DFT results

Q: What does r2SCAN meta-GGA give for BaAgF4 (space group I4/mcm)?
A: The one-dimensional r.m.s. amplitude of vibration of silver atoms at 0 K is 0.043 Å, the one-dimensional r.m.s. amplitude of vibration of barium atoms at 0 K is 0.039 Å and the one-dimensional r.m.s. amplitude of vibration of fluorine atoms at 0 K is 0.075 Å.